With r2SCAN, we obtain for the (01-12) surface of Ti8C5 (space group R-3m) (remark: on the Ti2C side of (01−12), next to Ti) a r2SCAN NH3* dissociation barrier of 0.50 eV, a r2SCAN final-state (FS) energy of NH3 split into neighbouring adsorbates of -2.85 eV and a NH3 dissociation TS energy (r2SCAN) of -0.457 eV.
Calculations on the (110) facet of Zr2MoIn (space group P4/mmm) with r2SCAN (remark: on (110), N next to Mo and Zr, H to Zr) yield a r2SCAN NH3* dissociation barrier of 0.55 eV and a NH3 dissociation TS energy (r2SCAN) of -0.539 eV.
Calculations on the (001) facet of Nd4Bi3Te (space group I4/mmm) with r2SCAN (remark: on the NdBi side of (001), N next to Nd, H to Bi and Nd) yield a r2SCAN NH3* dissociation barrier of 1.82 eV, a dissociative adsorption barrier of gas-phase NH3 (r2SCAN) of 0.87 eV, a r2SCAN final-state (FS) energy of NH3 split into neighbouring adsorbates of 0.65 eV and a NH3 dissociation TS energy (r2SCAN) of 0.873 eV.
Calculations on the (001) facet of ordered Hf0.8Zr0.2N (space group I4/m) with r2SCAN (remark: on (001), N next to Hf, H to Hf and N) yield a r2SCAN NH3* dissociation barrier of 0.95 eV and a NH3 dissociation TS energy (r2SCAN) of -0.076 eV.
Calculations on the (0001) surface of Ca9Sn3O2 (space group P-3m1) with r2SCAN (remark: on (0001), N next to Ca, H to Ca and Sn) yield a r2SCAN NH3* dissociation barrier of 0.63 eV, a NH3 dissociation TS energy (r2SCAN) of -0.4 eV and a r2SCAN final-state (FS) energy of NH3 split into neighbouring adsorbates of -1.61 eV.
With r2SCAN, we obtain for the (110) surface of GdHg (space group Pm-3m) (remark: on (110), next to Gd) a r2SCAN NH3* dissociation barrier of 1.09 eV, a dissociative adsorption barrier of gas-phase NH3 (r2SCAN) of 0.17 eV, a r2SCAN final-state (FS) energy of NH3 split into neighbouring adsorbates of -2.20 eV and a NH3 dissociation TS energy (r2SCAN) of 0.17 eV.
With r2SCAN, we obtain for the (0001) surface of BaCu2Ga (space group R-3m) (remark: on (0001), N next to Ba, H to Ba and Cu) a r2SCAN NH3* dissociation barrier of 0.83 eV, a dissociative adsorption barrier of gas-phase NH3 (r2SCAN) of 0.11 eV and a NH3 dissociation TS energy (r2SCAN) of 0.108 eV.
With r2SCAN, we obtain for the (001) facet of Eu2Si (space group Pnma) (remark: on (001), next to Eu) a r2SCAN NH3* dissociation barrier of 0.56 eV and a NH3 dissociation TS energy (r2SCAN) of -0.133 eV.
Calculations on the (101) facet of ErCoSi (space group Pnma) with r2SCAN (remark: on (101), N next to Er, H to Co and Er) yield a r2SCAN NH3* dissociation barrier of 0.50 eV and a NH3 dissociation TS energy (r2SCAN) of -0.514 eV.
Calculations on the (0001) facet of Ca5InAl5 (space group P-6m2) with r2SCAN (remark: on the Ca side of (0001), N next to Ca, H to Al and Ca) yield a r2SCAN NH3* dissociation barrier of 1.09 eV, a dissociative adsorption barrier of gas-phase NH3 (r2SCAN) of 0.34 eV, a r2SCAN final-state (FS) energy of NH3 split into neighbouring adsorbates of -1.06 eV and a NH3 dissociation TS energy (r2SCAN) of 0.339 eV.
Calculations on the (221) facet of CaMg4Sn2 (space group P42/mnm) with r2SCAN (remark: on the Sn side of (221), next to Mg) yield a r2SCAN NH3* dissociation barrier of 1.21 eV, a dissociative adsorption barrier of gas-phase NH3 (r2SCAN) of 0.28 eV and a NH3 dissociation TS energy (r2SCAN) of 0.284 eV.
Calculations on the (10-10) facet of InTi3N2 (space group P63/mmc) with r2SCAN (remark: on (10−10), next to Ti) yield a r2SCAN NH3* dissociation barrier of 0.91 eV, a r2SCAN final-state (FS) energy of NH3 split into neighbouring adsorbates of -1.67 eV and a NH3 dissociation TS energy (r2SCAN) of -0.016 eV.
Calculations on the (110) facet of XA-type Fe2CoSi with r2SCAN (remark: on (110), nearest to Fe) yield a r2SCAN NH3* dissociation barrier of 1.01 eV, a dissociative adsorption barrier of gas-phase NH3 (r2SCAN) of 0.15 eV and a NH3 dissociation TS energy (r2SCAN) of 0.152 eV.
Calculations on the (131) facet of SrCuSn3 (space group Cmmm) with r2SCAN (remark: on (131), N next to Sr, H to Sn and Sr) yield a r2SCAN NH3* dissociation barrier of 1.54 eV, a dissociative adsorption barrier of gas-phase NH3 (r2SCAN) of 0.75 eV and a NH3 dissociation TS energy (r2SCAN) of 0.75 eV.
With r2SCAN, we obtain for the (111) facet of Ba2Zn3Si (space group Fmmm) (remark: on (111), nearest to Ba and Si) a r2SCAN NH3* dissociation barrier of 0.90 eV, a dissociative adsorption barrier of gas-phase NH3 (r2SCAN) of 0.31 eV and a NH3 dissociation TS energy (r2SCAN) of 0.307 eV.
With r2SCAN, we obtain for the (10-10) facet of ordered CuIn0.5Ga0.5O2 (space group P-3m1) (remark: on (10−10), N next to Ga, H to O) a r2SCAN NH3* dissociation barrier of 0.67 eV, a r2SCAN final-state (FS) energy of NH3 split into neighbouring adsorbates of -0.42 eV and a NH3 dissociation TS energy (r2SCAN) of -0.365 eV.